| crystal | symmetry | functional | result |
|---|---|---|---|
| PmPo | Fm3̄m | r2SCAN+rVV10 | Pm–Po nearest-neighbor distance 3.22 Å |
| CrMoF₆ | R3̄ | r2SCAN+U | Cr–F nearest-neighbor distance 1.91 Å; Mo–F nearest-neighbor distance 2.06 Å |
| PdZnAl₄ | I4₁/amd | r2SCAN | Pd–Al nearest-neighbor distance 2.54 Å; Zn–Al nearest-neighbor distance 2.57 Å |
| Au₂InAlTe₄ | I4̄ | r2SCAN+rVV10 | Al–Te nearest-neighbor distance 2.64 Å; Au–Te nearest-neighbor distance 2.72 Å; In–Te nearest-neighbor distance 2.81 Å |
| Ba₂CeCrO₆ | I4/mmm | r2SCAN+U | Cr–O nearest-neighbor distance 1.90 Å; Ce–O nearest-neighbor distance 2.22 Å; Ba–O nearest-neighbor distance 2.94 Å |
| Ba₇Al₃N₂ | P2/m | r2SCAN | Ba–N nearest-neighbor distance 2.48 Å; Al–Al nearest-neighbor distance 2.82 Å; Ba–Al nearest-neighbor distance 3.64 Å |
| SrPuN2 | R-3m | r2SCAN | Pu–N nearest-neighbor distance 2.39 Å; Sr–N nearest-neighbor distance 2.73 Å |
| BaMg₃Pt₂ | C2/m | r2SCAN | Mg–Pt nearest-neighbor distance 2.61 Å; Ba–Pt nearest-neighbor distance 3.40 Å |
| ScNiZn5 | P4/mmm | r2SCAN | Ni–Zn nearest-neighbor distance 2.44 Å; Zn–Zn nearest-neighbor distance 2.55 Å; Sc–Zn nearest-neighbor distance 2.80 Å |
| Zn₂MnNbO₆ | P1 | r2SCAN+U | Mn–O nearest-neighbor distance 1.90 Å; Nb–O nearest-neighbor distance 1.91 Å; Zn–O nearest-neighbor distance 1.94 Å |
| C₁₀H₁₀N₂ | P2₁ | r2SCAN+rVV10 | C–H nearest-neighbor distance 1.08 Å; C–N nearest-neighbor distance 1.16 Å; C–C nearest-neighbor distance 1.37 Å |
| Pd₃Pt₄ | Immm | r2SCAN | Pd–Pt nearest-neighbor distance 2.76 Å; Pd–Pd nearest-neighbor distance 2.77 Å; Pt–Pt nearest-neighbor distance 2.77 Å |